Q: What does PBEsol give for LaPbHfAs3 (P21/m)?
A: The mean distance from the Pb site to its 8 nearest neighbours is 3.139 Å.